CaUSi4 (Pmma), (2,2) superlattice / GGA-PBEsol (remark: not the ground state) / electronic density of states near the Fermi level (within about 0.4 eV): 1.139 states/eV per atom / spin polarization near EF: 31.17 % / arithmetic mean of the Voigt and Reuss shear moduli: 55.24 GPa / VRH Young's modulus: 139.2 GPa / maximum spin magnetic moment on a single atom: 1.184 Bohr magnetons / Hill-averaged Poisson ratio: 0.260